DFT results

tetragonal LaBaO₂Br [I4mm, #107] by DFT-r2SCAN => second-order elastic constant C44 -0.49 GPa
rhombohedral LaLuRu₂O₆ [R3, #146] by SevenNet-0 (machine-learned potential) (remark: doubtful: it relaxed to a cell whose proportions differ from the given one's by over 8%) => second-order elastic constant C44 37.60 GPa, ν_VRH 0.355, polycrystalline longitudinal sound velocity 4.594 km s⁻¹, aggregate shear-wave velocity V_S 2.179 km s⁻¹, θ_D from the mean sound velocity 310.8 K